* Zn6S3TeSe2 (C2): r²SCAN mass per unit volume 4.871 g/cm^3, avg. NN distance r_NN 2.394 Å, a-axis length 12.52 Å, length of lattice vector b 5.602 Å, lattice parameter c 7.927 Å, lattice angle β of the conventional cell 108.4 °
* TaTiN (P4/nmm): r²SCAN mass per unit volume 10.62 g/cm^3, avg. NN distance r_NN 2.101 Å, a-axis length 2.954 Å, lattice parameter c 8.706 Å, Ti-site bond length averaged over the 5 nearest neighbours 2.092 Å
* LaYO3 (C2/m): r²SCAN mass per unit volume 6.075 g/cm^3, avg. NN distance r_NN 2.301 Å, a-axis length 13.58 Å, length of lattice vector b 3.839 Å, lattice parameter c 6.540 Å, lattice angle β of the conventional cell 117.8 °
* PtPdScY (Amm2): r²SCAN mass per unit volume 8.837 g/cm^3, avg. NN distance r_NN 2.784 Å, a-axis length 4.494 Å, length of lattice vector b 3.610 Å, lattice parameter c 10.09 Å, Pt-site bond length averaged over the 9 nearest neighbours 2.886 Å